DFT results

Crystal & Space group & Case & Functional & Remark & Result \\
\hline
SeMoO$_6$ & P6/mmm & on the lattice of WMoO6 & DFT-PBEsol & - & mean distance to the nearest neighbour 1.907 Å; mean distance from the Se site to its 6 nearest neighbours 1.928 Å \\
SiSn & P3m1 & - & GFN1-xTB (tight binding) & - & volume 27.5 Å³ per atom \\
ordered SnS$_{0.5}$Se$_{1.5}$ & P3m1 & - & PBEsol+D3(BJ) & doubtful: it relaxed to a cell whose proportions differ from the given one's by over 8% & volume 23.3 Å³ per atom \\
GaTe & - & sheet & DFT-r2SCAN & - & electron affinity 3.83 eV \\